formula & system & functional & mean oxygen-silicon bond length to the surface before the kick [Å] & atoms-in-molecules (AIM) charge on the kicked O before the impulse [e] \\
\hline
Si$_{0.5}$Ge$_{0.5}$(100)-(2×1) with one H per dimer atom plus 3.3 additional O per nm² & recoil ejection of O from the surface, O atom 1.36 Å below the topmost atom, with 2 O-Si bonds to the surface, recoil along the outward surface normal, 1.22 nm² cell, 0 K & DFT (r2SCAN) & 1.64 & -1.62 \\